Simulation summary

| formula | space group | method | result | measured |
|---|---|---|---|---|
| HfSi5N8 | R-3m, #166 | PBE | density 5.469 g/cc; mean nearest-neighbor separation 1.852 Å; cell length a 5.670 Å; unit-cell parameter c 14.10 Å; mean bond length between the Hf site and its 6 nearest neighbours 2.088 Å | - |
| layered perovskite Sr2MoO4 | I4/mmm | PBE | density 5.571 g/cc; mean nearest-neighbor separation 2.143 Å; cell length a 3.919 Å; unit-cell parameter c 13.01 Å; mean bond length between the Mo site and its 6 nearest neighbours 2.015 Å | a = 3.92, c = 12.84 Å (K2MgF4 type) |